First-principles data

[DFT-PBEsol] SrHgSi (P6₃/mmc), +2.4% uniaxial strain along [0001]: strain-induced change in total energy = 2.021 meV atom⁻¹
[BEEF-vdW] Hf₃CB₂ (I4/mmm): V/N = 13.5 Å³ per atom
[HSEsol] MgCdSi₂P₄ (I4̄): directionally averaged hole effective mass (harmonic mean) = 0.357 mₑ, mixing enthalpy with respect to I4̄2d MgSiP₂ and I4̄2d CdSiP₂ = -2.502 meV atom⁻¹
[DFT-r2SCAN] AlBAs₂ (P4̄m2), +0.8% uniaxial strain along [001]: V/N = 18.2 Å³ per atom
[HLE16] K2SrSnS4 (I-42m), -4.5% biaxial strain in the (001) plane: average electronic part of the relative permittivity = 3.879, long-wavelength refractive index n∞ averaged over polarisation directions = 1.970, extraordinary minus ordinary refractive index = 0.097
[r2SCAN+D3(BJ)] AuSbAs₂ (I4̄2d): theoretical band-gap energy = 0.00 eV
[DFT-HSE06] Sn₂Bi₂STe₄ (R3m): theoretical band-gap energy = 0.59 eV
[PET-MAD-S 1.6+D3(BJ) (machine-learned potential)] SnPtS₂Se₂ (C2/m), +0.8% uniaxial strain along [001]: minimum optical phonon frequency ω_min at the Γ point (imaginary modes negative) = 86.73 cm⁻¹
[DFT-HSE06] Ba3ZrAl2O9 (P-3m1): V/N = 12.8 Å³ per atom
[PET-OMat-S (machine-learned potential)] Ba₂Sr₃LaCa₆ (I4mm): VRH shear modulus G = 7.69 GPa, polycrystalline Young's modulus (Hill) = 19.42 GPa, maximum phonon frequency at Γ (simulation cell) = 137.8 cm⁻¹, VRH Poisson's ratio = 0.263, longitudinal wave speed cL in a polycrystal = 3.001 km/s, transverse acoustic velocity vT in polycrystalline form = 1.703 km/s
[r2SCAN+D3(BJ)+SOC] NaLiRaSnSe₄ (I4̄), +3.6% uniaxial strain along [001]: strain-induced change in total energy = 3.408 meV atom⁻¹, uniaxial stress (tension positive) = 1.009 GPa
[DFT-HSE06] Ba₃NAs (P6₃/mmc): theoretical band-gap energy = 1.53 eV
[MACE-MPA-0 (machine-learned potential)] Mg2Zn2CdO5 (Cm): bulk modulus B0 = 109 GPa
[SCAN] CaYIr₂Ga (Imm2), +1.5% shear strain between [001] and [100]: electronic DOS in a window of about ±0.2 eV centered on the Fermi energy = 0.522 states/eV per atom
[SevenNet-0 (machine-learned potential)] NbS (P-6m2), +2% biaxial strain in the (10-10) plane, other dimensions held: minimum optical phonon frequency ω_min at the Γ point (imaginary modes negative) = 181.6 cm⁻¹
[DFT-PBEsol] Nb3N (P-6m2): electronic DOS in a window of about ±0.2 eV centered on the Fermi energy = 0.715 states/eV per atom, average band velocity magnitude at EF = 4.029 10⁵ m/s
[DFT-HSE06] Ni₆Ga₄AlTl (I4/mmm) (remark: without LO-TO splitting): maximum zone-center phonon frequency (no LO-TO splitting) = 242 cm⁻¹
[r2SCAN+rVV10] NbFeNiGa (I-4m2): electronic DOS in a window of about ±0.4 eV centered on the Fermi energy = 0.373 states/eV per atom, DOS spin polarization near EF = 20.85 %, maximum spin magnetic moment on a single atom = 1.501 Bohr magnetons
[DFT-HSE06] HfTaIn₄ (P4/mmm), -1% biaxial strain in the (001) plane: electronic DOS in a window of about ±0.2 eV centered on the Fermi energy = 0.344 states/eV per atom, strain-induced change in total energy = 2.874 meV atom⁻¹, average of the two in-plane principal stresses (tension taken as positive) = -2.075 GPa
[DFT-PBEsol] Be₄Se₃O (P4̄3m), -2% uniaxial strain along [110]: theoretical min. direct gap = 1.401 eV
[DFT-r2SCAN] BaSrGe (F-43m), on the lattice of BaSrSi (remark: without LO-TO splitting): maximum zone-center phonon frequency (no LO-TO splitting) = 117 cm⁻¹
[HSE06+BSE] RbKAgTiOF₅ (Imm2): electron–hole binding energy of the lowest direct excitonic state = 2.129 eV, lowest dipole-allowed exciton energy = 3.415 eV
[DFT-PBEsol] Nb₂BC (Amm2): minimum optical phonon frequency ω_min at the Γ point (imaginary modes negative) = 152.9 cm⁻¹
[DFT-PBEsol] CdZnTe₂ (P3m1) (remark: without LO-TO splitting): maximum zone-center phonon frequency (no LO-TO splitting) = 190 cm⁻¹
[DFT-PBEsol] K5AuIBr3 (Cm): maximum phonon frequency at Γ (simulation cell) = 131.6 cm⁻¹, mixing enthalpy with respect to C2/m K₅AuI₄ and C2/m K₅AuBr₄ = 3.393 meV atom⁻¹, directionally averaged hole effective mass (harmonic mean) = 3.231 mₑ
[PET-OMat-S (machine-learned potential)] AgBi₃S₆ (P1̄), +1.6% uniaxial strain along [010]: V/N = 25.4 Å³ per atom
[DFT-PBEsol] Mg2Pd3Sn (P-3m1): electronic DOS in a window of about ±0.2 eV centered on the Fermi energy = 0.349 states/eV per atom, VRH shear modulus G = 36.43 GPa, polycrystalline Young's modulus (Hill) = 99.32 GPa, C11 = 194.0 GPa, C12 = 91.84 GPa, C13 = 74.54 GPa
[PET-OMat-S (machine-learned potential)] IrCu₇ (Fm3̄m): VRH shear modulus G = 55.79 GPa, polycrystalline Young's modulus (Hill) = 150.6 GPa, C11 = 201.9 GPa, C12 = 148.6 GPa, C44 = 91.10 GPa, VRH Poisson's ratio = 0.349
[DFT-PBEsol] TaAgPtNi (I4̄m2): minimum optical phonon frequency ω_min at the Γ point (imaginary modes negative) = 112.7 cm⁻¹, phonon-limited basal-plane resistivity at 300 K = 43.45 micro-ohm cm, phonon-induced electrical resistivity in the c direction at 300 K = 185.9 micro-ohm cm, electron-phonon coupling constant λ = 0.621, conduction-electron mean free path at 300 K = 3.174 nm
[DFT-r2SCAN] HfVO₄ (I4₁md): electronic DOS in a window of about ±0.4 eV centered on the Fermi energy = 0.244 states/eV per atom, DOS spin polarization near EF = 99.95 %, maximum spin magnetic moment on a single atom = 0.900 Bohr magnetons
[DSH] Ba₄MgS₅ (R3̄m), on the lattice of Ba4MgSe5: theoretical band-gap energy = 3.89 eV
[DFT (LDA)] YAlF₆ (Fm3̄m): V/N = 15.2 Å³ per atom